When a free-standing (100) film of 6 cation layers cut from rutile (P42/mnm) TiO2 (2×2 cell, with 1 NH3 taken up on each face per 54 Å² cell) is calculated with PBEsol on r²SCAN+rVV10 geometries (remark: not checked against measurements; sensitive to the arrangement of H), the unsigned vacuum potential jump ΔV_vac between opposite faces is 0.01 eV.
We ran HSE06 on r²SCAN+rVV10 geometries on a freestanding ZrO2 membrane with (-101) faces and 8 cation layers, derived from the monoclinic P21/c polymorph (with 1 × (O replaced by NH) on each face per 35 Å² cell) (remark: not checked against measurements; sensitive to the arrangement of H) and found that its unsigned vacuum potential jump ΔV_vac between opposite faces is 0.00 eV and its ionisation potential shift relative to the clean slab (measured from the bulk valence band maximum, averaged over the two faces) is -0.33 eV.
When a free-standing (111) film of 2 cation layers cut from monoclinic (P21/c) Hf0.5Zr0.5O2 (Hf and Zr in alternate planes, with 4 H2O taken up on each face per 49 Å² cell) is calculated with PBEsol on r²SCAN+rVV10 geometries (remark: not checked against measurements; sensitive to the arrangement of H), the unsigned vacuum potential jump ΔV_vac between opposite faces is 0.16 eV.
When a freestanding (110)-oriented rutile GeO2 (P42/mnm) film 4 cation layers thick (2×1 cell, with 1 NH3 taken up on each face per 36 Å² cell) is calculated with PBEsol on r²SCAN+rVV10 geometries (remark: not checked against measurements; sensitive to the arrangement of H), the unsigned vacuum potential jump ΔV_vac between opposite faces is 0.00 eV.
We ran r²SCAN on r²SCAN+rVV10 geometries on a t-HfO2 (001) slab in vacuum (P42/nmc, 6 cation layers) (indexed on a 3.6 × 3.6 × 5.2 Å cell, with 4 H2O taken up on each face per 25 Å² cell) (remark: not checked against measurements; the film left that phase as it relaxed, and what it became depends on the search; some molecules are loosely bound and turn easily; sensitive to the arrangement of H) and found that its unsigned vacuum potential jump ΔV_vac between opposite faces is 1.27 eV.
When a free-standing (100) film of 6 cation layers cut from β (C2/m) Ga2O3 (indexed on a 12.2 × 3.0 × 5.8 Å cell, 2×1 cell, with 2 HCl taken up on each face per 35 Å² cell) is calculated with r²SCAN on r²SCAN+rVV10 geometries (remark: not checked against measurements; sensitive to the arrangement of H), the unsigned vacuum potential jump ΔV_vac between opposite faces is 0.00 eV.
When a free-standing θ-Al2O3(001) slab (C2/m) with 6 cation layers (indexed on a 11.8 × 2.9 × 5.6 Å cell, 2×1 cell, with 1 H2O taken up on each face per 34 Å² cell) is calculated with PBEsol on r²SCAN+rVV10 geometries (remark: not checked against measurements; sensitive to the arrangement of H), the unsigned vacuum potential jump ΔV_vac between opposite faces is 0.00 eV.
When a free-standing (110) film of 10 cation layers cut from rock salt (Fm-3m) MgO (2×2 cell, with 3 H2O taken up on each face per 50 Å² cell) is calculated with LDA on r²SCAN+rVV10 geometries (remark: not checked against measurements; sensitive to the arrangement of H), the unsigned vacuum potential jump ΔV_vac between opposite faces is 0.14 eV.